According to rev-vdW-DF2, solid Co2(C8H12O)(CO)6 (C8H12O has SMILES C#CC1(O)CCCCC1) (molecular crystal, space group P-1, 4 formula units per primitive cell) has a mass per unit volume of 1.759 g/cm³.
According to scalar-relativistic ωB97M-V, the isolated neutral Cr–Y diatomic system (lowest electronic state found, spin-unrestricted) (remark: unlike r2SCAN's) has an excess of α over β electrons at an interatomic distance of 0.3 Å of 1 and an excess of α over β electrons at an interatomic distance of 1.5 Å of 3.
At the r2SCAN level, Pb solute at the Σ7(321)[-111] STGB of fcc Al (one solute atom per 1.19 nm²) (remark: this method missed its lab check) shows a solute binding energy at the most stable site relative to a substitutional site in bulk Al, negative if bound of -1.17 eV.
According to r²SCAN+rVV10, vacancy-compensated antipolar Pbca-ZrO2 (6.25 cation% Gd, 3.12 cation% Ge, 1.56% of O sites vacant) (stress-free, one quasi-random Zr29Gd2GeO63 cell) has an ECN of O of 3.3 and an average first-shell bond length of O of 2.136 Å.
According to optB88-vdW//r²SCAN+rVV10, the reaction [C6H13S]* + MoCl5 → Cl* + [C6H13S]MoCl4 at a full inhibitor layer of hexanethiol (bound by HexSH → C6H13S* + ½ H2; 6.1 per nm²), less one molecule per cell, on bare (110) face of tungsten (1.48 nm² cell) (remark: not checked against measurements; the reference layer relaxed to a lower form) has a ΔE_rxn (separated reactants → separated products) of 1.38 eV.
According to r²SCAN on HSE06 geometries, the point defect Na_Ga in β-Ga2O3 (C2/m) (charge -1, spin 1/2, on the Ga site with 6 O at a mean 2.00 Å, about C1 symmetry, nucleus: O with 2 Ga at 1.77 to 1.78 Å and 1 Na at 2.11 Å, 3.18 Å from the atom with the most spin) has an atomic spin population (Voronoi partitioning) of 0.047 electrons.
According to rev-vdW-DF2//r²SCAN+rVV10, the reaction MoOCl4 → MoOCl3* + Cl* at a full inhibitor layer of aniline (bound by aniline → C6H6N* + ½ H2; 4.5 per nm²) on clean (100)-oriented TiN surface (1.78 nm² cell) (remark: not checked against measurements; its electronic state is in doubt; other bonds change too) has an energy of the adsorbed products relative to the separated reactants of -0.58 eV.
At the RPBE//rev-vdW-DF2 level, I-precovered Rh(111) (4.0 I per nm²) with adsorbed CH (1.01 nm² cell) (remark: the same calculation in rev-vdW-DF2 missed its lab check on clean surfaces) shows an E_form using CH4 gas and H2 gas as references of 1.37 eV and a ΔΔE_ads vs. clean surface (positive = weaker binding) of 0.35 eV.
According to ωB97M-V//ωB97X-D3(BJ), gaseous AsMe2(SMe) (name: (methanethiolato)dimethylarsine) (remark: the ion is at best metastable) has an As-centred 4p character of the orbital holding the additional electron in the structurally relaxed anion of 59 %, a S-centred 3p character of the orbital holding the additional electron in the structurally relaxed anion of 30 %, a H-centred 1s character of the orbital holding the additional electron in the structurally relaxed anion of 5 % and an rms radius of the added electron's orbital at the anion equilibrium geometry of 2.4 Å.
According to r2SCAN, Al-doped Σ13 (510)[001] symmetric tilt grain boundary in bcc Mo (substituting for Mo 2.2 Å from the boundary plane, one solute atom per 0.76 nm²) (remark: this method missed its lab check) has an E_seg vs. substitutional solute in bulk Mo (E_seg < 0: segregation favored) of -0.10 eV.
According to r²SCAN on r²SCAN+rVV10 geometries, Y_Hf–V_O complex at the 180° (010) domain wall in orthorhombic Pca2_1 HfO2 (with the tetragonal pattern reversed and the polar layers in register, which is locally Pbca, charge +1, defect at (0, 0, 0) and (0.25, -0.25, -0.25) of the non-polar parent's cell, 3-fold O site, one defect per 53 Å² of wall) (remark: not checked against measurements; the defect partly reverses its neighbours; the defect changes its form as the wall passes; uncorrected for its images' field, which can attract the wall) has an absolute domain-to-domain energy difference of the defect of 0.082 eV.
According to PBEsol (partly with r²SCAN force constants) + T-matrix and Boltzmann transport, the point defect Be_Ge in zinc-blende GeSi (F-43m) (ordered model, charge -2, no free-carrier scattering) (remark: the same calculation in r2SCAN missed its lab check on dopants that give free carriers; from a small supercell, whose images affect the defect strongly; the real, disordered material conducts heat much less well) has a defect concentration n_d that lowers κ_L by 10% at room temperature of 1.5e+19 cm⁻³ and a defect concentration n_d that lowers κ_L by 50% at room temperature of 2e+20 cm⁻³.
According to PBEsol, the [001] step on the (110) surface of Cu (Fm-3m) (unreconstructed, one layer high, from the vicinal (650) surface with terraces 13.9 Å wide, mean over the Cu atoms with 7 neighbours within 3.03 Å) has an outward displacement from the bulk position normal to the vicinal surface of -0.08 Å, an average relative bond-length change Δd/d_bulk of -1.8 % and a centroid of the occupied d-projected DOS with respect to E_F of -2.37 eV.
At the RPBE level, SiO2 (P3121) (α-quartz structure, in tension along [2-1-10], other stresses relaxed) shows a true stress at 20% elongation of 27.4 GPa, a true stress at 22.5% elongation of 31.0 GPa, a true stress at 25% elongation of 34.4 GPa, a true stress at 27.5% elongation of 37.5 GPa and a true stress at 30% elongation of 40.1 GPa.
According to r2SCAN, a-InGaZnO (In:Ga:Zn = 3:1:1) with one O atom replaced by Cl (at an O site originally bonded to Zn at 1.96 Å, Zn at 2.06 Å, In at 2.08 Å, Zn at 2.14 Å) (remark: a learned potential made the glass; not checked against measurements; one site in one model) has a reaction energy E_r for occupying the vacant O site from ½Cl2 (charge state going from 0 to +1, electron chemical potential at the CBM, negative if downhill) of -2.30 eV and a reaction energy E_r for occupying the vacant O site from ½Cl2 (charge state going from +2 to +1, electron chemical potential at the CBM, negative if downhill) of -1.96 eV.
According to HSE06 ΔSCF on r²SCAN geometries, an O atom (neighbours Zn at 2.03 Å (which has 5 O), In at 2.04 Å (5 O), Zn at 2.05 Å (4 O), Zn at 2.11 Å (4 O); 2.87 Å from the defect) at interstitial H (charge -1; as H on metal; nearest metals Zn at 1.7 Å, Zn at 1.8 Å, In at 2.7 Å, Zn at 2.7 Å and Zn at 2.9 Å) in amorphous oxide of In and Zn in the atomic ratio 1:3 (remark: not checked against measurements; a learned potential made the glass; usually not the lowest form at this charge; without the cell's charged background, about 0.2 eV higher per unit of positive charge) has an O 1s core-level binding energy shift relative to the O average in the defect-free film of 0.15 eV.